First-principles data

With r2SCAN meta-GGA, we obtain for hexagonal Tb2OSeF2 (P6_3/m, no. 176) a highest mode slope of 4.0 cm-1/GPa, a highest mode Gruneisen parameter of 0.72, a least Gruneisen parameter of modes from 50 cm-1 of 0.5 and a bulk modulus of 99 GPa.